Calculated properties

Q: What does GLLB-SC give for β-Zn₂V₂O₇ [No. 12] (applied [010]–[100] shear of +1.8%) (remark: doubtful: the cells may differ in a second way, such as a distortion that only some of them made, so their differences needn't come from the stated change)?
A: The me* is 2.30 mₑ.

Task: estimate the PBEsol result for La2YIn3S6 [C2/m].
Answer: transverse wave speed cT in a polycrystalline solid 2.169 km s⁻¹ and ΘD (elastic) 241.4 K

Task: estimate the r2SCAN result for Ta₃W₃Ti₂ [No. 71] (at 8 GPa).
Answer: d_max from Ti to its first coordination shell 3.271 angstrom and relative volume change -3.554 %

Task: estimate the r2SCAN-L result for FeCo5Ga2 [I4/mmm].
Answer: total magnetic moment per atom 1.21 μB/atom

Task: estimate the r2SCAN result for TiCoNi₂Ge₂ [No. 99] (lattice fixed to that of TiPdNi₂Ge₂).
Answer: compression modulus 130 GPa

Task: estimate the LDA result for InGa2Sb3As6 [P3m1].
Answer: density of electronic states g(E) within roughly 0.4 eV on either side of the Fermi level 0.322 states/eV per atom

Task: estimate the r2SCAN result for H₈NC₃Cl [No. 14].
Answer: hole conductivity effective mass (directional harmonic mean) 3.381 mₑ

Task: estimate the PBEsol result for PbCoS₂ [No. 129] (FM spin arrangement).
Answer: atomic volume 18.5 A^3/atom

Task: estimate the LDA result for L12-ordered AgCu₃ (remark: without LO-TO splitting).
Answer: highest-frequency Γ mode without LO–TO splitting 261 cm-1

Task: estimate the BLYP result for Ag₄CuNiSn₂ [No. 6] (-1% uniaxial deformation along [100]) (remark: doubtful: it relaxed to a cell whose proportions differ from the given one's by over 8%).
Answer: density of electronic states g(E) within roughly 0.2 eV on either side of the Fermi level 0.394 states/eV per atom, energy difference ΔE with respect to the unstrained lattice 0.147 meV/atom and σ_uniaxial (tensile > 0) -0.247 GPa

Task: estimate the PBEsol result for Rb₂AgCl [No. 63] (lattice fixed to that of Cs₂AgCl).
Answer: G_VRH 5.00 GPa, modulus of elasticity (Hill average) 11.70 GPa, ν_VRH 0.170, polycrystalline P-wave velocity 2.021 km s⁻¹, transverse wave speed cT in a polycrystalline solid 1.274 km s⁻¹ and ΘD (elastic) 119.8 K

Task: estimate the rev-vdW-DF2 result for SiSe₂ [No. 72] (remark: doubtful: it relaxed to a cell whose proportions differ from the given one's by over 8%).
Answer: calculated Eg^dir 1.657 eV

Task: estimate the r2SCAN result for W₃BC₃ [No. 44].
Answer: calculated electronic band gap 0.00 eV

Q: What does ωB97X give for KInO₂ [No. 166] (lattice fixed to that of AgInO₂)?
A: The calculated Eg^dir is 7.420 eV.

Experiment gives Na2O (Fm-3m) a formation enthalpy of -414.22 kJ/mol (298.15 K).
Q: What does HSE06 give for Na₂O [No. 136] (remark: doubtful: it includes the strain energy of another functional's geometry)?
A: The ΔEf is -1.18 eV per atom.

Q: What does r2SCAN give for Sn₃S [No. 25] ((001) in-plane biaxial strain of +3%) (remark: doubtful: the k-mesh, or the interpolation on it, may be too coarse)?
A: The density of electronic states g(E) within roughly 0.2 eV on either side of the Fermi level is 0.361 states/eV per atom and the Fermi velocity averaged over the Fermi surface is 8.171 10⁵ m/s.